Calculated properties

SrBa2B2S6 (C2/m), electron transport | HSE06 + spin-orbit coupling | S (600 K, doping 1e+18 cm⁻³) -597 μV/K | S (600 K, doping 1e+19 cm⁻³) -401 μV/K | S (600 K, doping 1e+20 cm⁻³) -222 μV/K | S (600 K, doping 1e+21 cm⁻³) -99 μV/K
Ta4InBi3O16 (P1), electron transport | r2SCAN + spin-orbit coupling | S (600 K, doping 1e+18 cm⁻³) -707 μV/K | S (600 K, doping 1e+19 cm⁻³) -508 μV/K | S (600 K, doping 1e+20 cm⁻³) -311 μV/K | S (600 K, doping 1e+21 cm⁻³) -118 μV/K
zinc diphosphide (Pna21), electron transport | r2SCAN + spin-orbit coupling | S (600 K, doping 1e+18 cm⁻³) -622 μV/K | S (600 K, doping 1e+19 cm⁻³) -425 μV/K | S (600 K, doping 1e+20 cm⁻³) -235 μV/K | S (600 K, doping 1e+21 cm⁻³) -81 μV/K
NdTlS2 (R-3m), electron transport | HSE06 hybrid DFT | S (600 K, doping 1e+18 cm⁻³) -711 μV/K | S (600 K, doping 1e+19 cm⁻³) -513 μV/K | S (600 K, doping 1e+20 cm⁻³) -317 μV/K | S (600 K, doping 1e+21 cm⁻³) -132 μV/K
CsLuS2 (R-3m), holes | r2SCAN + spin-orbit coupling | S (600 K, doping 1e+18 cm⁻³) 652 μV/K | S (600 K, doping 1e+19 cm⁻³) 454 μV/K | S (600 K, doping 1e+20 cm⁻³) 266 μV/K | S (600 K, doping 1e+21 cm⁻³) 120 μV/K
TeSO5 (P-1), holes | r2SCAN + spin-orbit coupling (remark: The holes are so heavy that they may hop rather than move in bands, which the calculation assumes) | S (600 K, doping 1e+18 cm⁻³) 751 μV/K | S (600 K, doping 1e+19 cm⁻³) 553 μV/K | S (600 K, doping 1e+20 cm⁻³) 355 μV/K | S (600 K, doping 1e+21 cm⁻³) 162 μV/K
calcium monoaluminate (P21/m), hole carriers | r2SCAN + spin-orbit coupling | S (600 K, doping 1e+18 cm⁻³) 669 μV/K | S (600 K, doping 1e+19 cm⁻³) 471 μV/K | S (600 K, doping 1e+20 cm⁻³) 275 μV/K | S (600 K, doping 1e+21 cm⁻³) 110 μV/K
BaGa2GeSe6 (P1), holes | HSE06 + spin-orbit coupling | S (600 K, doping 1e+18 cm⁻³) 671 μV/K | S (600 K, doping 1e+19 cm⁻³) 474 μV/K | S (600 K, doping 1e+20 cm⁻³) 288 μV/K | S (600 K, doping 1e+21 cm⁻³) 137 μV/K
Zn4KSb3O12 (R3), electron transport | r2SCAN + spin-orbit coupling | S (600 K, doping 1e+18 cm⁻³) -424 μV/K | S (600 K, doping 1e+19 cm⁻³) -232 μV/K | S (600 K, doping 1e+20 cm⁻³) -81 μV/K
tetragonal thallium indium telluride, hole carriers | r2SCAN + spin-orbit coupling (remark: The undoped crystal's own electrons and holes change the coefficient by 10 μV/K or more up to 10¹⁸ per cm³ at 600 K and up to 10¹⁹ at 900 K, and the second set's often at heavier doping and lower temperature too. Those values hang on the gap, and on giving electrons and holes the same relaxation time. r2SCAN usually makes a gap too narrow. HSE06 gives these bands a gap of 0.84 eV) | S (600 K, doping 1e+18 cm⁻³) 485 μV/K | S (600 K, doping 1e+19 cm⁻³) 302 μV/K | S (600 K, doping 1e+20 cm⁻³) 130 μV/K | S (600 K, doping 1e+21 cm⁻³) 61 μV/K
SrS2O7 (P-1), holes | HSE06 + spin-orbit coupling (remark: The holes are so heavy that they may hop rather than move in bands, which the calculation assumes) | S (600 K, doping 1e+18 cm⁻³) 830 μV/K | S (600 K, doping 1e+19 cm⁻³) 632 μV/K | S (600 K, doping 1e+20 cm⁻³) 433 μV/K | S (600 K, doping 1e+21 cm⁻³) 233 μV/K
SnAu3P7 (P21/m), hole carriers | r2SCAN + spin-orbit coupling (remark: The undoped crystal's own electrons and holes change the coefficient by 10 μV/K or more up to 10¹⁹ per cm³ at 300 K, up to 10²⁰ at 600 K and up to 10²⁰ at 900 K, and the second set's often at heavier doping and lower temperature too. Those values, of which some even have their sign reversed, hang on the gap, and on giving electrons and holes the same relaxation time. r2SCAN usually makes a gap too narrow. HSE06 gives these bands a gap of 0.47 eV) | S (600 K, doping 1e+18 cm⁻³) -19 μV/K | S (600 K, doping 1e+19 cm⁻³) 66 μV/K | S (600 K, doping 1e+20 cm⁻³) 177 μV/K | S (600 K, doping 1e+21 cm⁻³) 48 μV/K
GaAg2BSe4 (I-4), hole carriers | HSE06 + spin-orbit coupling | S (600 K, doping 1e+18 cm⁻³) 704 μV/K | S (600 K, doping 1e+19 cm⁻³) 506 μV/K | S (600 K, doping 1e+20 cm⁻³) 315 μV/K | S (600 K, doping 1e+21 cm⁻³) 146 μV/K
Bi4SiSe7 (P-3m1), electrons | r2SCAN + spin-orbit coupling (remark: The undoped crystal's own electrons and holes change the coefficient by 10 μV/K or more up to 10¹⁸ per cm³ at 300 K, up to 10¹⁹ at 600 K and up to 10²⁰ at 900 K, and the second set's often at heavier doping and lower temperature too. Those values hang on the gap, and on giving electrons and holes the same relaxation time. r2SCAN usually makes a gap too narrow. HSE06 gives these bands a gap of 0.22 eV) | S (600 K, doping 1e+18 cm⁻³) -88 μV/K | S (600 K, doping 1e+19 cm⁻³) -111 μV/K | S (600 K, doping 1e+20 cm⁻³) -91 μV/K
C2H3KS3 (P21/c), hole carriers | r2SCAN + spin-orbit coupling (remark: The holes are so heavy that they may hop rather than move in bands, which the calculation assumes) | S (600 K, doping 1e+18 cm⁻³) 775 μV/K | S (600 K, doping 1e+19 cm⁻³) 576 μV/K | S (600 K, doping 1e+20 cm⁻³) 377 μV/K | S (600 K, doping 1e+21 cm⁻³) 173 μV/K
zinc tin diphosphide (P-4m2), electron transport | HSE06 + spin-orbit coupling | S (600 K, doping 1e+18 cm⁻³) -454 μV/K | S (600 K, doping 1e+19 cm⁻³) -262 μV/K | S (600 K, doping 1e+20 cm⁻³) -108 μV/K
SrCaB5O9Cl·H2O (P1), electrons | r2SCAN + spin-orbit coupling | S (600 K, doping 1e+18 cm⁻³) -507 μV/K | S (600 K, doping 1e+19 cm⁻³) -311 μV/K | S (600 K, doping 1e+20 cm⁻³) -134 μV/K
C12H10Br4Hg2N4 (P-1), electron transport | HSE06 + spin-orbit coupling | S (600 K, doping 1e+18 cm⁻³) -721 μV/K | S (600 K, doping 1e+19 cm⁻³) -522 μV/K | S (600 K, doping 1e+20 cm⁻³) -323 μV/K | S (600 K, doping 1e+21 cm⁻³) -116 μV/K
two-layer pseudowollastonite (monocalcium silicate), hole carriers | r2SCAN + spin-orbit coupling | S (600 K, doping 1e+18 cm⁻³) 779 μV/K | S (600 K, doping 1e+19 cm⁻³) 581 μV/K | S (600 K, doping 1e+20 cm⁻³) 383 μV/K | S (600 K, doping 1e+21 cm⁻³) 186 μV/K
CsN2H5 (Pnma), hole carriers | HSE06 + spin-orbit coupling (remark: The holes are so heavy that they may hop rather than move in bands, which the calculation assumes) | S (600 K, doping 1e+18 cm⁻³) 824 μV/K | S (600 K, doping 1e+19 cm⁻³) 626 μV/K | S (600 K, doping 1e+20 cm⁻³) 427 μV/K | S (600 K, doping 1e+21 cm⁻³) 225 μV/K
SnBa2Te2S2 (P21/m), hole carriers | HSE06 + spin-orbit coupling | S (600 K, doping 1e+18 cm⁻³) 519 μV/K | S (600 K, doping 1e+19 cm⁻³) 324 μV/K | S (600 K, doping 1e+20 cm⁻³) 150 μV/K | S (600 K, doping 1e+21 cm⁻³) 39 μV/K
ordered MgHf0.5Ti0.5N2 (P2/m), electron transport | r2SCAN + spin-orbit coupling (remark: The undoped crystal's own electrons and holes change the coefficient by 10 μV/K or more up to 10¹⁸ per cm³ at 900 K, and the second set's often at heavier doping and lower temperature too. Those values hang on the gap, and on giving electrons and holes the same relaxation time. r2SCAN usually makes a gap too narrow. HSE06 gives these bands a gap of 1.54 eV) | S (600 K, doping 1e+18 cm⁻³) -594 μV/K | S (600 K, doping 1e+19 cm⁻³) -397 μV/K | S (600 K, doping 1e+20 cm⁻³) -215 μV/K | S (600 K, doping 1e+21 cm⁻³) -81 μV/K
GaInTeO6 (P-31c), hole carriers | r2SCAN + spin-orbit coupling (remark: The holes are so heavy that they may hop rather than move in bands, which the calculation assumes) | S (600 K, doping 1e+18 cm⁻³) 894 μV/K | S (600 K, doping 1e+19 cm⁻³) 696 μV/K | S (600 K, doping 1e+20 cm⁻³) 498 μV/K | S (600 K, doping 1e+21 cm⁻³) 300 μV/K
ZnCu2Sr2O2S2 (I4/mmm), hole carriers | r2SCAN + spin-orbit coupling | S (600 K, doping 1e+18 cm⁻³) 588 μV/K | S (600 K, doping 1e+19 cm⁻³) 390 μV/K | S (600 K, doping 1e+20 cm⁻³) 194 μV/K | S (600 K, doping 1e+21 cm⁻³) 85 μV/K